Calculated properties

r2SCAN+U gives the (101) face of Ca1 O8 V3 in C2/m (O-terminated, with O and 2 O beneath) a moment within spheres of topmost atoms (V) of 0.03 μB.

DFT (r2SCAN) gives the (11$\bar{2}$0) face of Li2 Pt1 in P6/mmm (Li2 Pt1-terminated, with Li2 Pt1 beneath) an outer atoms move out from slab middle (Li) of 0.11 Å and an outer atoms move out from slab middle (Pt) of -0.20 Å.

hybrid DFT (HSE06) gives the (001) face of Al4 Gd4 O11 in Pm (terminated by 2 O, with Gd, Al$_2$O and O beneath, from the bulk band edges) an electron affinity of 1.38 eV.

r2SCAN with HSE06 band edges predicts that antisite N on the B sublattice in B1 La3 N2 O3 in Pnma (at the chemical potential limit most favorable to the defect) (remark: further charges may be stable) has a formation energy with Fermi level at valence band top (charge +2) of 1.97 eV, a formation energy with Fermi level at valence band top (charge +1) of 3.27 eV and a formation energy with Fermi level at valence band top (charge 0) of 4.12 eV.

DFT (r2SCAN) gives an isolated Mn solute atom in Ag1 Pb1 Tb1 in P6$_3$mc (remark: it replaces Ag; 4f moments left out) a heat of solution at saturation of 0.35 eV, a change of volume of -1.5 Å³ per solute atom and a solute moment of 4.1 μB.

hybrid DFT (HSE06) predicts that a H interstitial in Ge1 O4 Ti1 in P2$_1$/c (remark: further charges may be stable) has a transition level above valence band (+1/0) of 3.03 eV and a transition level below conduction band (+1/0) of 0.19 eV.

DD-RSH-CAM gives antisite In on the Cu sublattice in Cu1 In1 S3 Sr1 in P2$_1$/m a transition level above valence band (+2/0) of 1.65 eV, a transition level below conduction band (+2/0) of 0.68 eV, a transition level above valence band (0/-2) of 2.22 eV and a transition level below conduction band (0/-2) of 0.11 eV.

r2SCAN+rVV10 with HSE06 band edges gives a Ni-for-Al substitution in Ag1 Al1 Hg2 Te4 in I$\bar{4}$2m (at the chemical potential limit most favorable to the defect) a formation energy with Fermi level at valence band top (charge -3) of 4.22 eV.

DFT (r2SCAN) gives the (001) face of Cu2 O2 Sr1 in I4$_1$/amd (terminated by half a plane of SrO$_2$, with 2 Cu beneath) a filled surface states above valence top of 0.17 eV, an empty surface states below conduction bottom of 0.46 eV and a tensile surface stress averaged over directions of 0.4 N/m.

r2SCAN+rVV10 with HSE06 band edges predicts that H vacancy in C20H14O2 in P-1 (site 2i at 0.46 0.85 0.29, in equilibrium with the phases into which the crystal would decompose) has a formation energy with Fermi level at valence band top (charge +1) of 0.91 eV, a formation energy with Fermi level at valence band top (charge 0) of 1.86 eV and a formation energy with Fermi level at valence band top (charge -1) of 5.00 eV.

hybrid DFT (HSE06) predicts that a Ta-for-Zr substitution paired with a native O interstitial in baddeleyite (ZrO$_2$) (remark: Ta_Zr–O_i(-2) is lower with its parts further apart) has a transition level above valence band (-1/-2) of 4.93 eV and a transition level below conduction band (-1/-2) of 0.28 eV.

DFT (r2SCAN) predicts that the (100) face of In2 N1 Y6 in Fm$\bar{3}$m (Y$_2$In$_2$-terminated, with Y$_4$N beneath) has a work function of 3.00 eV.